compound & space group & case & method & remark & result & observed \\
\hline
CuV2O6 & P-1 & (110) surface, 6.4 Å film & r²SCAN & - & conduction band minimum below the vacuum level 6.41 eV & - \\
WNb$_2$ & I4/mmm & (001) surface plane, 9.7 Å film & GGA-PBEsol & - & WF 3.92 eV & - \\
V$_2$CaO$_4$ & Cmcm & substitutional cadmium on the vanadium site, 1 in 12 & GGA-PBEsol & - & D(E) averaged from about 0.4 eV below to about 0.4 eV above E$_F$ 0.522 states/eV per atom & - \\
Ga$_2$InTi$_5$ & I4/mcm & neutral antisite titanium on the gallium sublattice, 32-atom cell, from the pure elements & MACE-MPA-0 (machine-learned potential) & - & formation energy E$_f$ 1.51 eV & - \\
Hf$_2$Si & I4/mcm & substitutional niobium on the hafnium site, 25% Nb & HSE & - & D(E) averaged from about 0.4 eV below to about 0.4 eV above E$_F$ 0.348 states/eV per atom & - \\
Nb$_3$TaTi$_4$C$_8$ & C2/m & neutral missing titanium atom (site 1 of 2), 48-atom cell, from the pure elements & r²SCAN & - & formation energy E$_f$ 6.61 eV & - \\
GaInO$_3$ II & - & substitutional rhodium on the indium site, 1 in 6 & DD-PBE0 & - & computed largest E$_g$ near the Fermi energy 2.812 eV; computed energy gap between occupied and unoccupied states 2.812 eV & undoped GaInO3 (β-Ga2O3 type, C2/m): band gap 3.3 eV (approximate) \\
BiSrBS$_4$ & C2/m & - & TASK & - & hole conductivity effective mass (directional harmonic mean) 0.667 mₑ & - \\
Nb$_3$Ti$_3$GeSi$_2$ & P$\bar{6}$2m & - & MACE-MPA-0 (machine-learned potential) & - & bulk modulus 178 GPa & - \\
CdI2-type VBr2 & P-3m1 & sheet, 4 layers & HISS & not the ground state & ionization energy 7.21 eV & - \\
MnSnSe4 & P-1 & - & r²SCAN & - & net magnetization 0.49 μ_B/atom & - \\
Na5NpO6 & C2/m & neutral O vacancy (site 2 of 2), 36-atom cell & GGA-PBEsol & - & maximum host-atom displacement 0.346 Å & - \\
CdCoOS & - & (100) film, about 11 Å thick (on the ordered crystal's own axes), with Pb for the outermost Cd & HSE & doubtful: the cells may differ in a second way, such as a distortion that only some of them made, so their differences needn't come from the stated change & computed E$_{gap}$ 1.04 eV & - \\
PtTeSe$_4$ & - & freestanding sheet & r²SCAN & - & ionization energy 5.24 eV & - \\
B2 CuBe & - & - & DFT-LDA & - & D(E) averaged from about 0.2 eV below to about 0.2 eV above E$_F$ 0.244 states/eV per atom; average v$_F$ 11.25 10⁵ m/s & - \\
NiInAg$_2$F$_8$ & P2/m & neutral missing silver atom, 24-atom cell & HSE12 & - & total magnetic moment per cell 1 μB; maximum local spin moment 1.682 μB & - \\
Cd$_5$S$_3$Se$_2$ & C2 & substitutional indium on the cadmium site (site 1 of 3), 1 in 15 & GGA-PBEsol & - & substitutional energy 0.74 eV & - \\
ZrPd6Zn & P4/mmm & neutral Zn-on-Pd antisite (site 2 of 2), 32-atom cell & r²SCAN+rVV10 & - & D(E) averaged from about 0.4 eV below to about 0.4 eV above E$_F$ 0.444 states/eV per atom & - \\
Pb$_2$SeTe & Pmn2$_1$ & (100) surface plane, 11.4 Å film & HSE & - & average nearest-neighbor distance ⟨d$_{NN}$⟩ 2.913 Å; distance between the top and bottom atomic planes of the slab 9.156 Å; shortest interatomic distance d$_{min}$ 2.713 Å & - \\
Zr5Pt3 & P63/mcm & Nb substituting for Zr (8-fold site), 1 in 20 & GGA-PBEsol & - & substitutional energy 0.25 eV & - \\
In$_2$Hf$_6$S & Fm$\bar{3}$m & (111) surface plane, 21.0 Å film & DFT-LDA & doubtful: it includes the strain energy of another functional's geometry & surface energy γ 2.19 J m⁻² & - \\
Ga$_2$InSb$_3$ & Cmc2$_1$ & - & HSE & - & computed minimum direct energy gap 0.446 eV & - \\
CaLaCuTe3 & Cmcm & Hg substituting for Cu, 1 in 6 & HSE & - & computed largest E$_g$ near the Fermi energy 1.229 eV; computed energy gap between occupied and unoccupied states 0.000 eV & - \\
AgScRbCsF$_6$ & R3 & - & SevenNet-l3i5 (machine-learned potential) & - & bulk modulus 42 GPa & - \\